Calculated properties

With r²SCAN, we obtain for intermetallic SrPt2Al (R-3m) a mean Bader charge on strontium atoms of 1.36 e, a mean Bader charge on platinum atoms of -1.60 e and a mean Bader charge on aluminum atoms of 1.84 e. Calculations on intermetallic In2Ga6Sn (P-3m1) with r²SCAN yield a mean Bader charge on indium atoms of 0.31 e, a mean Bader charge on gallium atoms of -0.09 e and a mean Bader charge on tin atoms of -0.11 e. With r²SCAN, we obtain for Ti6AlSb2 (titanium aluminum antimonide) (P-62m) a mean Bader charge on titanium atoms of 0.93 e, a mean Bader charge on aluminum atoms of -1.86 e and a mean Bader charge on antimony atoms of -1.87 e. With r²SCAN, we obtain for intermetallic BaPt2Cu (R3m) a mean Bader charge on barium atoms of 1.34 e, a mean Bader charge on platinum atoms of -0.70 e and a mean Bader charge on copper atoms of 0.06 e. Calculations on FrLa(SeO3)2 (C2/c) with r²SCAN yield a mean Bader charge on francium atoms of 0.90 e, a mean Bader charge on lanthanum atoms of 2.29 e, a mean Bader charge on selenium atoms of 2.00 e and a mean Bader charge on oxygen atoms of -1.20 e. Calculations on Rb5N2I4 (P2/m) with r²SCAN+rVV10 yield a mean Bader charge on rubidium atoms of 0.82 e, a mean Bader charge on nitrogen atoms of -0.41 e and a mean Bader charge on iodine atoms of -0.82 e. With r²SCAN+rVV10, we obtain for C20H22CdN8O6 (P-1) a mean Bader charge on cadmium atoms of 1.39 e, a mean Bader charge on carbon atoms of 0.45 e, a mean Bader charge on oxygen atoms of -0.76 e, a mean Bader charge on nitrogen atoms of -0.95 e and a mean Bader charge on hydrogen atoms of 0.08 e. Calculations on Al2Cr4Se9 (aluminum chromium selenide) (P-3c1) with r²SCAN yield a mean Bader charge on aluminum atoms of 2.22 e, a mean Bader charge on chromium atoms of 1.27 e and a mean Bader charge on selenium atoms of -1.06 e. With r²SCAN+rVV10, we obtain for GaSbCl6 (P21/c) a mean Bader charge on gallium atoms of 1.65 e, a mean Bader charge on antimony atoms of 1.68 e and a mean Bader charge on chlorine atoms of -0.55 e. With r²SCAN+rVV10, we obtain for Zn3InSb3 (zinc indium antimonide) (R-3) a mean Bader charge on zinc atoms of 0.28 e, a mean Bader charge on indium atoms of 0.58 e and a mean Bader charge on antimony atoms of -0.48 e. Calculations on intermetallic Ag2Au5 (C2/c) with r²SCAN yield a mean Bader charge on silver atoms of 0.27 e and a mean Bader charge on gold atoms of -0.11 e. Calculations on YCuSi (I41md) with r²SCAN yield a mean Bader charge on yttrium atoms of 1.74 e, a mean Bader charge on copper atoms of -0.84 e and a mean Bader charge on silicon atoms of -0.91 e. With r²SCAN+rVV10, we obtain for Cs2Bi2US6 (cesium bismuth uranium sulfide) (C2/m) a mean Bader charge on cesium atoms of 0.82 e, a mean Bader charge on bismuth atoms of 1.38 e, a mean Bader charge on uranium atoms of 2.12 e and a mean Bader charge on sulfur atoms of -1.09 e. Calculations on intermetallic Li4Ga (R-3m) with r²SCAN yield a mean Bader charge on lithium atoms of 0.83 e and a mean Bader charge on gallium atoms of -3.34 e. With r²SCAN, we obtain for YCrSe3 (yttrium chromium selenide) (Pnma) a mean Bader charge on yttrium atoms of 1.97 e, a mean Bader charge on chromium atoms of 1.25 e and a mean Bader charge on selenium atoms of -1.07 e. With r²SCAN, we obtain for intermetallic Mg6AlSn (P4/mmm) a mean Bader charge on magnesium atoms of 1.22 e, a mean Bader charge on aluminum atoms of -3.95 e and a mean Bader charge on tin atoms of -3.35 e.